{"formula": "Sb on W's site in amorphous Ni55W45", "case": "mean over sites", "xc": "r2SCAN meta-GGA", "remark": "not checked against measurements; a learned potential made the glass; only 1 site gave a value", "substitution energy (against bulk Sb and bulk W) [eV]": 0.70}
{"formula": "rhodium replacing one silicon atom in the outermost layer of the (210) surface of TiSi terminated by silicon and titanium", "case": "b shortest, a longest axis (b < c < a)", "xc": "BEEF-vdW on rescaled rev-vdW-DF2 geometries", "remark": "the same calculation in rev-vdW-DF2 missed its lab check on pure metals", "substitution energy (Rh taken from solid Rh, Si returned to solid Si) [eV]": 0.94, "segregation energy (from the like site 5.0 Å deep, negative if this site is favored) [eV]": -0.11}
{"formula": "Ta in place of one Ni atom 2.0 Å below the ferromagnetic Ni(111) surface", "xc": "r²SCAN+rVV10 on rescaled rev-vdW-DF2 geometries", "remark": "the same calculation in rev-vdW-DF2 missed its lab check on pure metals", "substitution energy (Ta taken from solid Ta, Ni returned to ferromagnetic solid Ni) [eV]": -0.70, "segregation energy (from the like site 4.0 Å deep, negative if this site is favored) [eV]": -0.19}
{"formula": "substitutional Ag at the Si site 0.4 Å below the Sc-terminated ScSi(010) surface", "case": "lattice constants c < a < b", "xc": "BEEF-vdW on rescaled rev-vdW-DF2 geometries", "remark": "the same calculation in rev-vdW-DF2 missed its lab check on pure metals", "substitution energy (Ag taken from solid Ag, Si returned to solid Si) [eV]": 1.53, "segregation energy (from the like site 5.4 Å deep, negative if this site is favored) [eV]": -0.45}
{"formula": "Be substituted at the Ir position in non-crystalline Ir45Ta55", "case": "mean value over the sites sampled", "xc": "r2SCAN meta-GGA", "remark": "not checked against measurements; a learned potential made the glass; only 2 sites gave a value", "substitution energy (against bulk Be and bulk Ir) [eV]": 0.79}
{"formula": "substitutional Rh impurity at a lattice site 5.2 Å beneath the (111) surface of Mo", "xc": "RPBE on rescaled rev-vdW-DF2 geometries", "remark": "the same calculation in rev-vdW-DF2 missed its lab check on pure metals", "substitution energy (Rh taken from solid Rh, Mo returned to solid Mo) [eV]": 0.63}
{"formula": "Sn at one Ti site 4.2 Å deep in the TiN(100) slab", "xc": "RPBE on rescaled rev-vdW-DF2 geometries", "remark": "the same calculation in rev-vdW-DF2 missed its lab check on pure metals", "substitution energy (Sn taken from solid α-Sn, Ti returned to solid Ti) [eV]": 6.80}
{"formula": "In_Ti defect at a depth of 1.3 Å in Si-terminated C49-TiSi2(021)", "case": "axes a < c < b, In relaxes off the site", "xc": "BEEF-vdW on rescaled rev-vdW-DF2 geometries", "remark": "the same calculation in rev-vdW-DF2 missed its lab check on pure metals; the real surface would probably be partly covered by its own adatoms", "substitution energy (In taken from gaseous InH3 minus 3/2 H2, Ti returned to solid Ti) [eV]": 0.38}
{"formula": "Rh in place of one Ti atom 1.3 Å below the Al-terminated Al3Ti(110) surface", "xc": "r²SCAN+rVV10 on rescaled rev-vdW-DF2 geometries", "remark": "the same calculation in rev-vdW-DF2 missed its lab check on pure metals", "substitution energy (Rh taken from solid Rh, Ti returned to solid Ti) [eV]": -0.35, "segregation energy (from the like site 4.0 Å deep, negative if this site is favored) [eV]": 0.12}
{"formula": "single Nb-for-Ir substitution 4.4 Å under the mixed Al–Ir termination of IrAl(110)", "xc": "RPBE on rescaled rev-vdW-DF2 geometries", "remark": "the same calculation in rev-vdW-DF2 missed its lab check on pure metals", "substitution energy (Nb taken from solid Nb, Ir returned to solid Ir) [eV]": 2.59}
{"formula": "single Sc-for-Rh substitution 4.3 Å under the mixed Al–Rh termination of RhAl(110)", "xc": "BEEF-vdW on rescaled rev-vdW-DF2 geometries", "remark": "the same calculation in rev-vdW-DF2 missed its lab check on pure metals", "substitution energy (Sc taken from solid Sc, Rh returned to solid Rh) [eV]": 2.30}
{"formula": "Mg substituted at the Mo position in non-crystalline MoN", "case": "mean value over the sites sampled", "xc": "RPBE on r²SCAN geometries", "remark": "not checked against measurements; a learned potential made the glass", "substitution energy (against bulk Mg and bulk Mo) [eV]": -0.10}
{"formula": "one Sb-for-Al substitution 5.7 Å deep in NiAl(100) with Al termination", "xc": "r²SCAN+rVV10 on rescaled rev-vdW-DF2 geometries", "remark": "the same calculation in rev-vdW-DF2 missed its lab check on pure metals; the clean slab may be magnetic", "substitution energy (Sb taken from gaseous SbH3 minus 3/2 H2, Al returned to solid Al) [eV]": 0.93}
{"formula": "substitutional Ir at a lattice site 2.3 Å below the stepped Ru(10-15) surface", "xc": "rev-vdW-DF2", "remark": "this method missed its lab check on pure metals", "substitution energy (Ir taken from solid Ir, Ru returned to solid Ru) [eV]": -0.09, "segregation energy (from the like site 3.9 Å deep, negative if this site is favored) [eV]": 0.12}
{"formula": "K on Ta's site in amorphous Ru37Ta37N26", "case": "mean over sites", "xc": "PBEsol on r²SCAN geometries", "remark": "not checked against measurements; a learned potential made the glass; only 2 sites gave a value", "substitution energy (against bulk K and bulk Ta) [eV]": 3.53}
{"formula": "Hf_Si defect 5.1 Å beneath the Si/Ti-terminated (0001) surface of Ti5Si3", "xc": "RPBE on rescaled rev-vdW-DF2 geometries", "remark": "the same calculation in rev-vdW-DF2 missed its lab check on pure metals", "substitution energy (Hf taken from solid Hf, Si returned to solid Si) [eV]": 3.82}
{"formula": "substitutional Ti at the Zr site 1.1 Å below the Si-terminated ZrSi2(021) surface", "case": "lattice constants c < a < b", "xc": "BEEF-vdW on rescaled rev-vdW-DF2 geometries", "remark": "the same calculation in rev-vdW-DF2 missed its lab check on pure metals", "substitution energy (Ti taken from solid Ti, Zr returned to solid Zr) [eV]": 0.49, "segregation energy (from the like site 4.6 Å deep, negative if this site is favored) [eV]": -0.04}
{"formula": "Ag substituted at the Ni position in non-crystalline Ni55W45", "case": "mean value over the sites sampled", "xc": "r2SCAN meta-GGA", "remark": "not checked against measurements; a learned potential made the glass", "substitution energy (against bulk Ag and bulk Ni) [eV]": 1.86}
{"formula": "substitutional S at a top-layer Si site of Co/Si-terminated CoSi2(110)", "xc": "r²SCAN+rVV10 on rescaled rev-vdW-DF2 geometries", "remark": "the same calculation in rev-vdW-DF2 missed its lab check on pure metals", "substitution energy (S taken from gaseous H2S minus H2, Si returned to solid Si) [eV]": -0.60, "segregation energy (from the like site 3.8 Å deep, negative if this site is favored) [eV]": -1.52}
{"formula": "Ir-substituted Ta(110) (one host atom replaced in the top layer)", "xc": "rev-vdW-DF2", "remark": "this method missed its lab check on pure metals", "substitution energy (Ir taken from solid Ir, Ta returned to solid Ta) [eV]": -1.66, "segregation energy (from the like site 4.6 Å deep, negative if this site is favored) [eV]": 0.26}
{"formula": "Sb on Ta's site in amorphous Ru50Ta50", "case": "mean over sites", "xc": "RPBE on r²SCAN geometries", "remark": "not checked against measurements; a learned potential made the glass; only 2 sites gave a value", "substitution energy (against bulk Sb and bulk Ta) [eV]": 0.76}
{"formula": "Nb in place of one Al atom 2.1 Å below the Al/Co-terminated CoAl(110) surface", "xc": "r²SCAN+rVV10 on rescaled rev-vdW-DF2 geometries", "remark": "the same calculation in rev-vdW-DF2 missed its lab check on pure metals; the slab may have a lower magnetic state", "substitution energy (Nb taken from solid Nb, Al returned to solid Al) [eV]": 0.66, "segregation energy (from the like site 4.1 Å deep, negative if this site is favored) [eV]": -0.50}
{"formula": "Sc_Al in γ-TiAl(110) (Al termination, depth 5.5 Å)", "case": "indices in the basis of the four-atom cell's lattice vectors", "xc": "rev-vdW-DF2", "remark": "this method missed its lab check on pure metals", "substitution energy (Sc taken from solid Sc, Al returned to solid Al) [eV]": 1.52}
{"formula": "V substituted at the Ni position in non-crystalline Ni60Nb40", "case": "mean value over the sites sampled", "xc": "r2SCAN meta-GGA", "remark": "not checked against measurements; a learned potential made the glass; only 2 sites gave a value", "substitution energy (against bulk V and bulk Ni) [eV]": 0.71}